Hf₂Ta₂O₉ on top of GaN / dielectric-dependent PBE0 (remark: a learned potential made the glass) / calculated band-gap energy of the gate insulator: 5.88 eV
Cu₃VSe₄(100) [P-43m] with a SrTiO₃(100) [Pm-3m] overlayer / r2SCAN+rVV10 with HSE06 band edges / valence-band offset (SrTiO₃ minus Cu₃VSe₄): -0.529 eV / conduction-band offset (SrTiO₃ minus Cu₃VSe₄): 1.11 eV
TiAl(101) on LaAlO3(10−10) (rhombohedral perovskite structure) / r2SCAN+rVV10 with HSE06 band edges / n-type Schottky barrier: 1.31 eV
NaF(100) [Fm-3m]/Ca₃PN(110) [Pm-3m] / r2SCAN+rVV10 / ideal work of separation (W_sep): 0.451 J m⁻² / shortest nearest-neighbour distance across the interface: 2.30 Å / interface dipole Δ: -0.785 eV
W(110) [Im-3m]/TiH₂(112) [I4/mmm], lattice match 3 / r2SCAN+rVV10 / ideal work of separation (W_sep): 3.17 J m⁻² / shortest nearest-neighbour distance across the interface: 1.97 Å / contact potential: 1.66 eV
Zr4Ta5Os2Al in Amm2, (010) surface / r2SCAN meta-GGA / surface formation energy: 2.50 J m⁻²
P63mc BeO(10-10) on Cmce LaOS(110) / r2SCAN+rVV10 with HSE06 band edges / valence-band offset (BeO minus LaOS): -4.21 eV / conduction-band offset (BeO minus LaOS): 2.87 eV
KAlF₄(001) [P4/mbm] with an AlF₃(01-12) [R-3c] overlayer / r2SCAN+rVV10 with HSE06 band edges / valence-band offset (AlF₃ minus KAlF₄): -5.68 eV / conduction-band offset (AlF₃ minus KAlF₄): -4.63 eV